Computed values

Task: estimate the r2SCAN+rVV10 result for cubic TiRe (110) grown on tetragonal AgInSe₂ (110) (remark: this method failed a lab check: work of separation).
Answer: interfacial work of separation 2.28 J/m²

Q: What does r2SCAN+rVV10 give for cubic ErMg (100) grown on tetragonal SrMoO₄ (001) (remark: this method failed a lab check: work of separation)?
A: The interfacial work of separation is 2.02 J/m².

Task: estimate the r2SCAN+rVV10 result for Mo (110) on V₂C (111).
Answer: interfacial work of separation 4.53 J/m², W_adh (upper limit 2 × metal surface energy) 4.53 J/m², equilibrium contact angle 70 ° and interfacial separation 1.59 Å

Task: estimate the r2SCAN+rVV10 result for bilayer MnBr2.
Answer: work of adhesion 0.195 J/m², tangential interface stiffness (K_t) 9.7 GPa/nm and interlayer gap between outermost atomic planes 3.236 Å

Task: estimate the r2SCAN+rVV10 result for Fm-3m Ca(110) on Pm-3m CoAl(110).
Answer: interfacial work of separation 2.09 J/m², shortest interfacial contact distance 2.47 Å and work function difference (Ca minus CoAl) -2.10 eV

Task: estimate the r2SCAN+rVV10 result for Pm-3m LaZn(100) on I-4 ZnGa2Te4(100) (remark: this method failed a lab check: work of separation).
Answer: interfacial work of separation 1.80 J/m²

Task: estimate the r2SCAN+rVV10 result for orthorhombic Hf₃AlN (021) grown on tetragonal CuBS₂ (101) (remark: this method failed a lab check: work of separation).
Answer: interfacial work of separation 2.56 J/m²

Task: estimate the r2SCAN+rVV10 result for orthorhombic PtGeSe (010) grown on cubic InAs (100).
Answer: interfacial work of separation 0.91 J/m², shortest interfacial contact distance 2.74 Å and interfacial dipole 1.07 eV

Q: What does r2SCAN+rVV10 give for cubic GaAs (110) grown on rhombohedral KErS₂ (101̄4)?
A: The interfacial work of separation is 0.53 J/m², the shortest interfacial contact distance is 2.43 Å and the interfacial dipole is 1.29 eV.

Q: What does r2SCAN+rVV10 give for tetragonal ZnCN₂ (110) grown on hexagonal MnTe (112̄0)?
A: The interfacial work of separation is 0.55 J/m², the shortest interfacial contact distance is 2.12 Å and the interfacial dipole is 0.47 eV.

Task: estimate the r2SCAN+rVV10 result for hexagonal YCu₅ (0001) grown on rhombohedral GeSb₂Te₄ (0001) (remark: this method failed a lab check: work of separation).
Answer: interfacial work of separation 1.50 J/m²

Task: estimate the r2SCAN+rVV10 result for Os (0001) on GaN (112̄0) (remark: this method failed its lab check).
Answer: interfacial work of separation 2.52 J/m², W_adh (upper limit 2 × metal surface energy) 2.52 J/m² and equilibrium contact angle 108 °

Task: estimate the r2SCAN+rVV10 result for Pm-3m LaMg(111) on P63/mmc Zr(0001).
Answer: interfacial work of separation 2.30 J/m², shortest interfacial contact distance 3.12 Å and work function difference (LaMg minus Zr) -1.90 eV

Task: estimate the r2SCAN+rVV10 result for cubic NdSe (100) grown on tetragonal Ag₂ZnSnS₄ (001) (remark: this method failed a lab check: work of separation).
Answer: interfacial work of separation 1.57 J/m²

Q: What does r2SCAN+rVV10 give for trigonal Ge₂Sb₂Te₅ (0001) grown on cubic InP (111)B?
A: The interfacial work of separation is 0.44 J/m², the shortest interfacial contact distance is 3.15 Å and the interfacial dipole is -0.44 eV.

Task: estimate the r2SCAN+rVV10 result for tetragonal Sn (100) grown on cubic MgAl₂O₄ (110) (remark: this method failed a lab check: work of separation).
Answer: interfacial work of separation 0.64 J/m²

Q: What does r2SCAN+rVV10 give for Fm-3m ThN(100) on I4/mcm Fe2B(001)?
A: The interfacial work of separation is 4.18 J/m², the shortest interfacial contact distance is 1.53 Å and the work function difference (ThN minus Fe₂B) is -2.97 eV.

Task: estimate the r2SCAN+rVV10 result for tetragonal CuAl₂ (101) grown on cubic BaS (100) (remark: this method failed a lab check: work of separation).
Answer: interfacial work of separation 0.74 J/m²

Task: estimate the r2SCAN+rVV10 result for orthorhombic SrTa₂O₆ (100) grown on cubic LaAlO₃ (110).
Answer: interfacial work of separation 3.11 J/m², shortest interfacial contact distance 1.93 Å and interfacial dipole -0.73 eV

Q: What does r2SCAN+rVV10 give for cubic Pd₃Sn (111) grown on hexagonal Re (0001)?
A: The interfacial work of separation is 4.08 J/m², the shortest interfacial contact distance is 2.76 Å and the work function difference (Pd₃Sn minus Re) is -0.26 eV.

Q: What does r2SCAN+rVV10 give for tetragonal Bi₂O₂Se (101) grown on orthorhombic AgCu₂PS₄ (010)?
A: The interfacial work of separation is 0.43 J/m², the shortest interfacial contact distance is 2.04 Å and the interfacial dipole is -0.90 eV.

Q: What does r2SCAN+rVV10 give for rhombohedral Bi₂GeTe₄ (0001) grown on cubic SrTiO₃ (110)?
A: The interfacial work of separation is 0.32 J/m², the shortest interfacial contact distance is 3.20 Å and the interfacial dipole is 0.10 eV.

Task: estimate the r2SCAN+rVV10 result for Pnma NiSi(001) on P6/mmm BaAg5(0001).
Answer: interfacial work of separation 2.35 J/m², shortest interfacial contact distance 2.44 Å and work function difference (NiSi minus BaAg₅) 0.50 eV

Task: estimate the r2SCAN+rVV10 result for orthorhombic WP₂ (010) grown on rhombohedral Ni₃C (011̄2).
Answer: interfacial work of separation 3.27 J/m², shortest interfacial contact distance 2.11 Å and work function difference (WP₂ minus Ni₃C) 0.46 eV